Simulation summary

Al(CH3CH(CH2)CH3)(CH2CHCH2)/NiAl(110) (Al/Ni-terminated) was studied in rev-vdW-DF2, where its d(Al_ads–Ni_surf), shortest equals 2.46 Å, its shortest Al_ads–Al_surf distance equals 2.90 Å, its d(C_ads–Al_surf), shortest equals 2.33 Å, its maximum Al–C bond distance in the adsorbate equals 2.10 Å and its longest intra-adsorbate C-C bond length equals 1.54 Å.